PBEsol gives trigonal InGaPAs (P3m1, no. 156) a single-crystal elastic constant C33 of 143.5 GPa, a single-crystal elastic constant C44 of 29.26 GPa, a Hill-averaged Poisson ratio of 0.273, an empirically predicted hardness H_V of 5.421 GPa, a longitudinal sound speed in the polycrystalline material of 4.785 km s⁻¹ and a polycrystalline shear wave velocity of 2.675 km s⁻¹. PBEsol predicts that tetragonal BaPt2Zn2 (I4/mmm, no. 139) has a single-crystal elastic constant C33 of 133.1 GPa, a single-crystal elastic constant C44 of 34.15 GPa, a Hill-averaged Poisson ratio of 0.371, a longitudinal sound speed in the polycrystalline material of 3.463 km s⁻¹, a polycrystalline shear wave velocity of 1.567 km s⁻¹ and a θ_D^el of 192.7 K. HSE12s predicts that Ru2Ni3Ag (P4/mmm) has a single-crystal elastic constant C33 of 257.6 GPa, a single-crystal elastic constant C44 of 108.5 GPa, a Hill-averaged Poisson ratio of 0.314, a longitudinal sound speed in the polycrystalline material of 5.460 km s⁻¹, a polycrystalline shear wave velocity of 2.843 km s⁻¹ and a θ_D^el of 408.6 K. PBEsol gives tetragonal BaAu2Sn2 (I4/mmm, no. 139) a single-crystal elastic constant C33 of 88.79 GPa, a single-crystal elastic constant C44 of 31.00 GPa, a Hill-averaged Poisson ratio of 0.349, a longitudinal sound speed in the polycrystalline material of 3.161 km s⁻¹, a polycrystalline shear wave velocity of 1.523 km s⁻¹ and a θ_D^el of 172.6 K. PBEsol predicts that tetragonal V4Pd (I4/mmm, no. 139) has a single-crystal elastic constant C33 of 276.0 GPa, a single-crystal elastic constant C44 of 7.51 GPa and a Hill-averaged Poisson ratio of 0.447. LDA gives tetragonal sodium lithium sulfate (I-4, no. 82) a single-crystal elastic constant C33 of 50.50 GPa, a single-crystal elastic constant C44 of 7.25 GPa, a Hill-averaged Poisson ratio of 0.413, a longitudinal sound speed in the polycrystalline material of 5.050 km s⁻¹, a polycrystalline shear wave velocity of 1.944 km s⁻¹ and a θ_D^el of 281.2 K. PBEsol predicts that tetragonal ScIn4N5 (I-4m2, no. 119) has a single-crystal elastic constant C33 of 168.7 GPa, a single-crystal elastic constant C44 of 72.11 GPa, a Hill-averaged Poisson ratio of 0.341, a longitudinal sound speed in the polycrystalline material of 5.695 km s⁻¹, a polycrystalline shear wave velocity of 2.800 km s⁻¹ and a θ_D^el of 377.7 K. rVV10 predicts that trigonal Hf3S2Se2Te2 (P3m1, no. 156) has a single-crystal elastic constant C33 of 41.53 GPa, a single-crystal elastic constant C44 of 10.22 GPa and a Hill-averaged Poisson ratio of 0.244.